First-principles data

(10-10)-oriented Hf<sub>6</sub>AuAs<sub>2</sub> surface in P-62m, no. 189, 6.4 Å film / HSE06 / calculated band-gap energy: 0.0 eV